First-principles data

- Si substituting Cu at the metastable Σ5 (310)[001] symmetrical tilt grain boundary of θ-CuAl2, solute on the Cu site 3.0 Å away from the interface plane, boundary area of 0.91 nm² per solute atom: r²SCAN (remark: not checked against measurements) segregation energy from a substitutional site in bulk CuAl2 (negative if bound) 0.08 eV